Calculated properties

Task: estimate the HSE06 + transition-state theory with a kT/h prefactor result for AsGaIn≡As• near Al2O3 on As-terminated In0.5Ga0.5As(001) (1.4 Å into the In0.5Ga0.5As from interface 2, the lower As-terminated (001) face of In0.5Ga0.5As against Al2O3, total charge 0, reaction: among the atoms of As• + HF, a step that breaks As-H and forms As-H) (remark: one path at one site in one model; a more direct path may be much lower; the dangling bond's spin starts on another atom; more than one step, with one saddle converged; not checked against measurements).
Answer: log10 of the zero-point-corrected forward rate per second (at 125 °C) -12.9 and log10 of the zero-point-corrected forward rate per second (at 400 °C) -2.1

Task: estimate the HSE06 + transition-state theory with a kT/h prefactor result for regular Hf-O bond near the a-HfO2/a-In2O3 interface (2.0 Å into the amorphous HfO2 from interface 1, total charge 0, reaction: among the atoms of Hf-O + HF, a step that breaks O-H and forms O-H) (remark: one path at one site in one model; a more direct path may be much lower; an end point may not be fully relaxed; more than one step, with one saddle converged; not checked against measurements).
Answer: log10 of the zero-point-corrected forward rate per second (at 125 °C) 4.8, log10 of the zero-point-corrected forward rate per second (at 400 °C) 8.3, log10 of the zero-point-corrected reverse rate per second (at 125 °C) 10.9 and log10 of the zero-point-corrected reverse rate per second (at 400 °C) 12.0

Q: What does HISS + transition-state theory with a kT/h prefactor give for the oxygen vacancy near the interface of a HfO2/SiO2 bilayer on (001)-oriented Si0.75Ge0.25 strained to the lattice parameter of Si (0.3 Å into the Si0.75Ge0.25 from interface 1, the upper (001) face of Si0.75Ge0.25 against SiO2, total charge +1, reaction: Si-H-Si → Si-Si + H on a nearby anion) (remark: one path at one site in one model; not checked against measurements)?
A: The log10 of the zero-point-corrected forward rate per second (at 125 °C) is -17.2 and the log10 of the zero-point-corrected forward rate per second (at 400 °C) is -4.7.

Task: estimate the r2SCAN + transition-state theory with a kT/h prefactor result for V_O defect in the interface region of a-HfO2 on a-SiO2 (0.8 Å into the amorphous SiO2 from interface 1, total charge 0, reaction: the O vacancy + H2 → 2 H on its cations) (remark: one path at one site in one model; the bonds that change differ from those named; may include a change elsewhere in the stack; not checked against measurements).
Answer: log10 of the zero-point-corrected forward rate per second (at 125 °C) -21.9, log10 of the zero-point-corrected forward rate per second (at 400 °C) -7.5, log10 of the zero-point-corrected reverse rate per second (at 125 °C) -9.2 and log10 of the zero-point-corrected reverse rate per second (at 400 °C) 0.0

Task: estimate the HSE06 + transition-state theory with a kT/h prefactor result for V_O defect in the interface region of a-Al2O3 on a-In3GaZn2O8 (0.4 Å into the amorphous Al2O3 from interface 1, total charge +1, reaction: H in the O vacancy → the vacancy + H on a nearby anion) (remark: one path at one site in one model; not checked against measurements).
Answer: log10 of the zero-point-corrected forward rate per second (at 125 °C) -12.8, log10 of the zero-point-corrected forward rate per second (at 400 °C) -2.1, log10 of the zero-point-corrected reverse rate per second (at 125 °C) 1.1 and log10 of the zero-point-corrected reverse rate per second (at 400 °C) 6.2

Task: estimate the HSE06 + transition-state theory with a kT/h prefactor result for an O vacancy near the interface of La-doped HfO2/SiO2 on Si(001) (1.8 Å into the amorphous HfO2 from interface 2, the first interface of SiO2 with HfO2, total charge +1, reaction: H in the O vacancy → the vacancy + H on a nearby anion) (remark: one path at one site in one model; not checked against measurements).
Answer: log10 of the zero-point-corrected forward rate per second (at 125 °C) -26.9 and log10 of the zero-point-corrected forward rate per second (at 400 °C) -10.4

Task: estimate the r2SCAN + transition-state theory with a kT/h prefactor result for a Ge_2Si≡Ge• centre near the interface of SiO2 on relaxed Si0.25Ge0.75(001) (0.5 Å into the Si0.25Ge0.75 from interface 2, total charge +1, reaction: Ge-H + H in a bond of the channel → bare Ge + H2) (remark: one path at one site in one model; the same calculation in HSE06 missed its lab check).
Answer: log10 of the zero-point-corrected forward rate per second (at 125 °C) -2.4, log10 of the zero-point-corrected forward rate per second (at 400 °C) 4.1, log10 of the zero-point-corrected reverse rate per second (at 125 °C) 6.8 and log10 of the zero-point-corrected reverse rate per second (at 400 °C) 9.5

Q: What does RPBE + transition-state theory with a kT/h prefactor give for a Ge•(Si₂Ge) dangling bond near the relaxed Si0.5Ge0.5(001)/SiO2 boundary (0.9 Å into the Si0.5Ge0.5 from interface 1, total charge 0, reaction: Ge• + H2 → Ge-H + H) (remark: one path at one site in one model; the released atom ends up bonded, not free; the same calculation in HSE06 missed its lab check)?
A: The log10 of the zero-point-corrected forward rate per second (at 125 °C) is -5.7, the log10 of the zero-point-corrected forward rate per second (at 400 °C) is 2.2, the log10 of the zero-point-corrected reverse rate per second (at 125 °C) is 0.0 and the log10 of the zero-point-corrected reverse rate per second (at 400 °C) is 5.5.